DFT results

PBEsol predicts that the (100) face of tantalum tungsten nitride TaWN2 in Pmn21, No. 31 (7.6 Å film) has a surface energy of 1.7 J/m².
PBE+D3(BJ) gives the (11-20) face of BaSi2 (barium silicide) in P6/mmm, No. 191 (16.4 Å film) (remark: doubtful: it includes the strain energy of another functional's geometry) a surface energy of 0.5 J/m².
PET-OMat-S (machine-learned potential) predicts that the (001) surface of Ca2Ag7 in Cmcm (7.1 Å film) has a surface energy of 0.7 J/m².
MACE-MPA-0 (machine-learned potential) predicts that the (010) face of molybdenum tungsten silicide MoWSi4 in Cmmm, No. 65 (11.7 Å film) has a surface energy of 2.2 J/m².
PET-OMat-S (machine-learned potential) gives the (100) GeNbSb surface in P4/nmm, No. 129 (3.7 Å film) a surface energy of 1.3 J/m².
AM05 predicts that the (11-20) surface of MnZn4Se5 in R3m (8.2 Å film) (remark: doubtful: it includes the strain energy of another functional's geometry) has a surface energy of 0.4 J/m².
PET-OMat-S (machine-learned potential) gives the (10-11) 1T-nickel ditelluride surface in P-3m1, No. 164 (11.1 Å film) a surface energy of 0.3 J/m².
PET-OMat-S (machine-learned potential) predicts that the (10-11) face of AuAg2 intermetallic in P-3m1, No. 164 (7.2 Å film) has a surface energy of 0.7 J/m².
MACE-MPA-0 (machine-learned potential) gives the (110) surface of VMn in Pm-3m (4.1 Å film) a surface energy of 2.5 J/m².
PBEsol predicts that the (11-20) face of cadmium zinc selenide CdZnSe2 in P3m1, No. 156 (6.2 Å film) has a surface energy of 0.3 J/m².
PBEsol predicts that the (100) face of gallium aluminum phosphide GaAlP2 in P-4m2, No. 115 (13.6 Å film) (remark: doubtful: it includes the strain energy of another functional's geometry) has a surface energy of 0.9 J/m².
PBEsol gives the (010) face of palladium nickel germanide PdNiGe2 in Pmc21, No. 26 (6.0 Å film) a surface energy of 1.7 J/m².
PET-OMat-S (machine-learned potential) predicts that the (110) face of hafnium tungsten chromium nitride HfW2CrN2 in P4mm, No. 99 (8.6 Å film) has a surface energy of 1.7 J/m².
PET-OMat-S (machine-learned potential) predicts that the (001) γ-CuTi surface (5.9 Å film) has a surface energy of 2.4 J/m².
SevenNet-l3i5 (machine-learned potential) predicts that the (11-20) AlInPSb surface in R3m, No. 160 (10.8 Å film) has a surface energy of 0.5 J/m².
PBE predicts that the (110) face of indium titanium fluoride InTiF4 in P-43m, No. 215 (7.2 Å film) (remark: doubtful: it includes the strain energy of another functional's geometry) has a surface energy of 0.0 J/m².
PBE predicts that the (11-20) face of SbAs (antimony arsenide) in R3m, No. 160 (4.0 Å film) (remark: doubtful: it includes the strain energy of another functional's geometry) has a surface energy of 0.2 J/m².
PET-MAD-S 1.6 (machine-learned potential) gives the (100) surface of C54 TiGe2 in Fddd (3.8 Å film) a surface energy of 1.4 J/m².
r2SCAN predicts that the (110) face of FeCo2Ni3 intermetallic in P4mm, No. 99 (3.5 Å film) (remark: doubtful: it includes the strain energy of another functional's geometry) has a surface energy of 2.5 J/m².
PET-OMat-S (machine-learned potential) predicts that the (110) face of Li2RhGa intermetallic in F-43m, No. 216 (4.2 Å film) has a surface energy of 0.8 J/m².
revPBE gives the (110) face of PtInGa intermetallic in F-43m, No. 216 (8.7 Å film) (remark: doubtful: it includes the strain energy of another functional's geometry) a surface energy of 0.7 J/m².
r2SCAN predicts that the (100) orthorhombic nickel monogermanide surface (7.9 Å film) (remark: doubtful: it includes the strain energy of another functional's geometry) has a surface energy of 1.9 J/m².
MACE-MPA-0 (machine-learned potential) predicts that the (11-20) wurtzite cadmium(II) sulfide surface in P63mc, No. 186 (10.3 Å film) has a surface energy of 0.3 J/m².
MACE-MPA-0 (machine-learned potential) predicts that the (11-20) surface of EuGaAl2As in P3m1 (4.2 Å film) has a surface energy of 0.7 J/m².
WC gives the (11-20) NiAs-type chromium(II) telluride surface in P63/mmc, No. 194 (4.1 Å film) (remark: doubtful: it includes the strain energy of another functional's geometry) a surface energy of 0.5 J/m².
PBE gives the (001) rock salt strontium monoxide surface in Fm-3m, No. 225 (10.4 Å film) a surface energy of 0.5 J/m².
PBE predicts that the (010) CHfN2Ti2 surface in Immm, No. 71 (8.9 Å film) has a surface energy of 1.3 J/m².
PBE predicts that the (100) PbSeSn4Te4 surface in I4mm, No. 107 (4.5 Å film) has a surface energy of 0.1 J/m².
PBE+D3(BJ) predicts that the (001) face of Cu2Sb (dicopper antimonide) in P4/nmm, No. 129 (6.2 Å film) (remark: doubtful: it includes the strain energy of another functional's geometry) has a surface energy of 0.9 J/m².
PBE gives the (11-20) face of zirconium niobium nitride ZrNbN2 in P-6m2, No. 187 (7.7 Å film) a surface energy of 2.3 J/m².
EAM (force field) gives the (110) face of MoFePt2 intermetallic in P4/mmm, No. 123 (3.8 Å film) a surface energy of 2.5 J/m².
MACE-MPA-0 (machine-learned potential) predicts that the (110) face of Ti (titanium) in Fm-3m, No. 225 (8.6 Å film) has a surface energy of 1.9 J/m². In the lab, Ti (phase not stated) shows a mean surface energy of 1.69 J/m² (at the melting point).